formula, case, method, remark, result
bare Ru(0001) slab, "reaction Ru(chd)(CO)3 → C9H7O3Ru* + H* (by C-H scission; Ru(chd)(CO)3 = tricarbonyl(1,3-cyclohexadiene)ruthenium) at a full inhibitor layer of butylphosphonic acid (bound by BuPO3H2 → PC4H10O3* + ½ H2; 5.7 per nm²), 1.57 nm² supercell", optB88-vdW//r2SCAN+rVV10, "not checked against measurements; a surface atom is drawn up, over an unknown barrier; from a constrained structure, not a true saddle; the reference layer relaxed to a lower form", "apparent activation energy relative to the separated reactants 5.85 eV; activation energy from the adsorbed state 6.49 eV; increase in TS energy caused by the inhibitor, relative to the uninhibited surface, each at its best site 7.99 eV"
amorphous SiO2 film surface with an areal OH density of 4.1/nm², "reaction O-H* + Hf(OtBu)4 → O-Hf(OtBu)3* + tBuOH (Hf(OtBu)4 = tetrakis(tert-butoxo)hafnium) at a full inhibitor layer of trimethoxy(propyl)silane (bound by Si(nPr)(OMe)3 + H* → SiC5H13O2* + CH4O; 2.8 per nm²), 1.45 nm² supercell", HSE06-D3(BJ)//r2SCAN+rVV10, "not checked against measurements; from a constrained structure, not a true saddle; one patch of a glass that a learned potential made; the slab has a lower form", apparent activation energy relative to the separated reactants 4.18 eV; activation energy from the adsorbed state 5.06 eV
bare W(110), "reaction [C2H5O]* + HfCl4 → Cl* + [C2H5O]HfCl3 at a full inhibitor layer of ethanol (bound by EtOH → C2H5O* + ½ H2; 6.7 per nm²), 1.48 nm² cell", optB88-vdW//r2SCAN+rVV10, not checked against measurements; a higher saddle may lie on the way; a lower path may exist; an unconfirmed saddle, apparent activation energy relative to the separated reactants 1.29 eV; activation energy from the adsorbed state 1.84 eV
a-Si3N4 surface bearing 4.3 NH2 groups and 4.3 NH groups per nm², "reaction N-H* + MoO2Cl2 → N-MoO2Cl* + HCl at a full inhibitor layer of acetylacetone (enol) (bound by Hacac + NH2* → C5H7O2* + NH3; 3.4 per nm²), 1.16 nm² supercell", r2SCAN+rVV10, "not checked against measurements; from a constrained structure, not a true saddle; its edge-sharing tetrahedra may be unusually reactive; one patch of a glass that a learned potential made; the slab has a lower form", apparent activation energy relative to the separated reactants 2.84 eV; activation energy from the adsorbed state 3.85 eV
bare Cu(111) slab, "reaction HfCpCl3 → HfCl3* + C5H5* (HfCpCl3 = trichloro(cyclopentadienyl)hafnium) at a full inhibitor layer of butanethiol (bound by BuSH → C4H9S* + ½ H2; 6.1 per nm²), 1.48 nm² supercell", optB88-vdW//r2SCAN+rVV10, "not checked against measurements; a surface atom is drawn up, over an unknown barrier; from a constrained structure, not a true saddle; its electronic state is in doubt", "apparent activation energy relative to the separated reactants 3.57 eV; activation energy from the adsorbed state 4.11 eV; increase in TS energy caused by the inhibitor, relative to the uninhibited surface, each at its best site 3.40 eV"
amorphous Al2O3 with 7.2 OH per nm², "reaction O-H* + Ru(EtCp)2 → O-Ru(EtCp)* + EtCpH (Ru(EtCp)2 = bis(ethylcyclopentadienyl)ruthenium) at a full inhibitor layer of acetylacetone (enol) (bound by Hacac + OH* → C5H7O2* + H2O; 3.6 per nm²), 1.11 nm² cell", optB88-vdW//r2SCAN+rVV10, "not checked against measurements; from a constrained structure, not a true saddle; one patch of a glass that a learned potential made; the slab has a lower form", "apparent activation energy relative to the separated reactants 3.55 eV; increase in TS energy caused by the inhibitor, relative to the uninhibited surface, each at its best site 3.02 eV"